DFT results

HISS gives a Si vacancy near the interface of SiO2 on 4H-SiC(11-20) (3.8 Å into the 4H-SiC from interface 2, at a site bonded to 4 C) (remark: one site in one model; the defect moves or rebonds away from this site; the same calculation in HSE06 missed its lab check) an effective Hubbard correlation energy U of the defect at charge +1 of 0.93 eV, an effective Hubbard correlation energy U of the defect at charge 0 of -0.35 eV and an effective Hubbard correlation energy U of the defect at charge -1 of 0.73 eV.
DFT-HSE06 gives an O vacancy near the interface of Hf0.5Zr0.5O2/SiO2 on the (001) surface of Si (2.3 Å into the amorphous SiO2 from interface 3, the second interface of SiO2 with Hf0.5Zr0.5O2, at a site bonded to 2 Si) (remark: one site in one model; includes a wider rearrangement of the stack; not converged with the cell's size; this method missed its lab check) an effective Hubbard correlation energy U of the defect at charge +1 of -2.03 eV.
HISS predicts that interstitial O2 in a-InGaZnO with In:Ga:Zn = 3:1:1 (at a site beside a void where it rests at charge 0 as a triplet O2 molecule, with O bonded to In at 2.59 Å, and O bonded to no metal) (remark: a learned potential made the glass; not checked against measurements, and a related check on crystals missed; one site in one model; includes a lasting rearrangement of the glass) has an effective electron correlation energy (U) of 0.45 eV.
DFT-r2SCAN predicts that an O vacancy near the interface of HfO2/SiO2 on Si0.75Ge0.25(001) strained to Si (2.2 Å into the amorphous SiO2 from interface 1, the upper (001) face of Si0.75Ge0.25 against SiO2, at a site bonded to 2 Si) (remark: one site in one model; not converged with the cell's size; the same calculation in HSE06 missed its lab check) has an effective Hubbard correlation energy U of the defect at charge +1 of 0.12 eV.